At the r2SCAN-D4//ωB97X-D3(BJ) level, gaseous OsI2⁺ (sextet, cation of: osmium diiodide) (remark: the doublet is spin-contaminated, so the true gap may differ much) shows a relative electronic energy of the doublet (sextet = 0) of 0.64 eV.
According to B2GP-PLYP-D3(BJ)//ωB97X-D3(BJ), gaseous Cr(CO)3⁻ (sextet, anion of: tricarbonylchromium) (remark: a ground state's spin is unsure) has a relative electronic energy of the doublet (sextet = 0) of -0.01 eV.
At the r2SCAN-D4//ωB97X-D3(BJ) level, gaseous Mo(CO)(PMe3)⁺ (sextet, cation of: carbonyl(trimethylphosphine)molybdenum) (remark: the doublet is spin-contaminated, so the true gap may differ much) shows a relative electronic energy of the doublet (sextet = 0) of 0.49 eV.
According to PBE0-D3(BJ)//ωB97X-D3(BJ), gaseous MoCp (name: (cyclopentadienyl)molybdenum) has a relative electronic energy of the doublet (sextet = 0) of 0.37 eV and an electronic energy of the quartet relative to the sextet of 0.27 eV.